Crystal  Space group  Case  Theory  Remark  Result  experiment
MgZn<sub>5</sub>O<sub>6</sub>  C222  -1.5% uniaxial strain along [001]  r2SCAN+rVV10  -  m<sub>h</sub>* (harmonic average over directions) 0.646 m0  -
B-Nb<sub>2</sub>O<sub>5</sub>  -  -  PBEsol  -  m<sub>h</sub>* (harmonic average over directions) 3.349 m0  -
α-Si<sub>3</sub>N<sub>4</sub>  -  -  GFN1-xTB (tight binding)  -  m<sub>h</sub>* (harmonic average over directions) 2.410 m0  -
KIn<sub>2</sub>Cl<sub>3</sub>  Immm  -  PBEsol  -  m<sub>h</sub>* (harmonic average over directions) 0.602 m0  -
h-BN  P63/mmc  at 2 GPa  r2SCAN+rVV10  doubtful  m<sub>h</sub>* (harmonic average over directions) 0.941 m0  -
NaLaHfSnO6  I-4  -  MS2  doubtful  m<sub>h</sub>* (harmonic average over directions) 1.724 m0  -
Cd5MnS5Se  P3m1  at 0.5 GPa  r2SCAN  -  m<sub>h</sub>* (harmonic average over directions) 0.489 m0; maximum spin magnetic moment on a single atom 4.332 μB  -
Sn<sub>3</sub>SiO<sub>8</sub>  R-3  +3% uniaxial strain along [11-20]  PBE  doubtful  m<sub>h</sub>* (harmonic average over directions) 2.104 m0  -
Pb2ZrSnO6  Cm  -  LAK  -  m<sub>h</sub>* (harmonic average over directions) 0.707 m0  -
PbGeO<sub>2</sub>  P4/nmm  -  rVV10  -  m<sub>h</sub>* (harmonic average over directions) 1.159 m0; Voigt–Reuss–Hill shear modulus 14.23 GPa; Hill-averaged Young's modulus 38.06 GPa; C11 80.21 GPa; C12 79.88 GPa  -
K4Cl3Br  Pmmm  +2.4% biaxial strain in the (010) plane, other dimensions held  LDA  -  m<sub>h</sub>* (harmonic average over directions) 0.972 m0; energy relative to the unstrained structure 4.950 meV per atom; mean in-plane stress σ<sub>∥</sub> (positive = tensile) 1.333 GPa  -
monoclinic InSe  -  -  optB88-vdW  -  m<sub>h</sub>* (harmonic average over directions) 0.270 m0  InSe (hexagonal): hole mass = 0.5 m_e (in the basal plane)
Zr3HfO8  P-4m2  +2% biaxial strain in the (001) plane, other dimensions held  PBE  doubtful  m<sub>h</sub>* (harmonic average over directions) 1.411 m0  -
PbSnBr2I2  R3m  -  LDA  -  m<sub>h</sub>* (harmonic average over directions) 0.545 m0  -
chalcopyrite MgGeAs<sub>2</sub>  -  -  r2SCAN  -  m<sub>h</sub>* (harmonic average over directions) 0.191 m0; melting point 991.8 K  -
MgCdTe<sub>2</sub>  R3m  +0.75% biaxial strain in the (0001) plane  PBEsol  -  m<sub>h</sub>* (harmonic average over directions) 0.247 m0; energy relative to the unstrained structure 0.705 meV per atom; mean in-plane stress σ<sub>∥</sub> (positive = tensile) 0.503 GPa  -
YSc<sub>2</sub>Ga<sub>2</sub>N<sub>5</sub>  Immm  -  rev-vdW-DF2  -  m<sub>h</sub>* (harmonic average over directions) 0.410 m0  -
LiCuCl<sub>2</sub>  R-3m  -  PBE  -  m<sub>h</sub>* (harmonic average over directions) 2.035 m0  -
Sn2SiGeO8  Immm  +3% biaxial strain in the (001) plane  PBE  -  m<sub>h</sub>* (harmonic average over directions) 1.442 m0; energy relative to the unstrained structure 32.45 meV per atom; mean in-plane stress σ<sub>∥</sub> (positive = tensile) 15.48 GPa  -
Al<sub>2</sub>PAs  Pmn2<sub>1</sub>  -  PBEsol  doubtful  m<sub>h</sub>* (harmonic average over directions) 0.444 m0  -
MoW3S8  Imm2  -0.8% biaxial strain in the (001) plane  optB88-vdW  -  m<sub>h</sub>* (harmonic average over directions) 0.629 m0  -
HfZrO4  Pc  +1.5% biaxial strain in the (001) plane  PBE  doubtful  m<sub>h</sub>* (harmonic average over directions) 2.342 m0  -
ScAl3N4  Pm-3m  -  PBEsol  -  m<sub>h</sub>* (harmonic average over directions) 0.423 m0  -
B3 BeS  -  -  LDA  -  m<sub>h</sub>* (harmonic average over directions) 0.452 m0  -